Simulation summary

- Th₃AlC₃ [P4/mmm, no. 123]: DFT (r2SCAN) shear elastic modulus 83 GPa, Young's modulus (Y) 207 GPa
- NaCu₃Ti₄O₁₂ [Im-3, no. 204]: DFT (r2SCAN) K_0 225 GPa
- La₃FeO₆ [Cmc2₁, no. 36]: hybrid DFT (HSE06) computed E_g 4.30 eV
- ZrNiGa [P-62m], (20-21) surface, no spin: DFT (r2SCAN) E_surf 2.03 J/m2
- Ni5GeAs [P4/mmm]: DFT (r2SCAN) shear elastic modulus 65 GPa, Young's modulus (Y) 175 GPa
- Sb₂TeS₂ [C2/m, no. 12]: r2SCAN+rVV10 shear elastic modulus 12 GPa, Young's modulus (Y) 31 GPa
- BaMn₂Ru₄O₁₁ [C2/c, no. 15]: DFT (r2SCAN) magnetization M 0.11 μB per atom
- PdCdSb [F-43m]: the RPA on a second structure type (on r2SCAN's orbitals) RPA relative energy of the ZrBeSi-type structure 233 meV per atom
- BaS2 [C2/c]: DFT (r2SCAN) shear elastic modulus 14 GPa, Young's modulus (Y) 38 GPa
- MnSn2 [I4/mcm]: DFT (r2SCAN) magnetic moment enhancement for a volume increase of 1% 0.84 %
- Fe5B2 [Cmmm], u: 5.6, double counting: fixed, bands: pbesol, kelvin: 600: PBEsol+DMFT at 600 K with U = 5.6 eV and a fixed double counting proportion of states on the magnetic ions at the poorer edge of the DMFT band gap, defined as 0 if the gap is absent or set by a broad band 0.00 %
- LiNi₃O₄ [C2/m, no. 12]: r2SCAN+U computed E_g 0.19 eV
- SrIr2O6 [P-31m]: DFT (r2SCAN) (remark: the magnetic order is undecided) largest site-resolved magnetic moment 0.73 μB, J_s 0.00 T
- RbScHBP₂O₉ [P-1, no. 2]: DFT (r2SCAN) ρ 3.11 g/cm³, formation energy ΔE_cp relative to the most competing phases -6 meV per atom, cohesion energy 5.70 eV/atom
- IrSbTe [P2₁3, no. 198]: hybrid DFT (HSE06) computed min. direct gap 1.62 eV, ρ 11.15 g/cm³, formation energy ΔE_cp relative to the most competing phases -115 meV per atom; vs measured: density 11.2 g/cm³ (pyrite type, 298 K, ordered, X-ray density)
- gamma-CoV2O6 [P-1], (010) surface: DFT (r2SCAN) ionisation energy 6.60 eV